Calculated properties

| formula | case | functional | remark | shortest non-bonded adsorbate Mo to surface F distance [Å] | largest Mo-O bond length change upon adsorption [Å] | largest Mo-Cl bond length change upon adsorption [Å] |
|---|---|---|---|---|---|---|
| MoO2Cl2 on fluorinated anatase TiO2(101), 5.2 terminal + 5.2 bridging F per nm² | coverage 0.86 per nm², intact | r2SCAN+rVV10 | at best metastable, as a reacted form is lower in r2SCAN+rVV10 | 2.91 | 0.008 | 0.005 |